DFT results

PET-OMAD-S (machine-learned potential) gives MgO₃Zr [R3c, no. 161] an elastic constant C44 of 86.66 GPa, a Poisson's ratio (Hill average) of 0.274, a longitudinal speed of sound in a polycrystal of 7.432 km/s, a transverse speed of sound in a polycrystal of 4.146 km/s and an elastic Debye temperature of 610.4 K.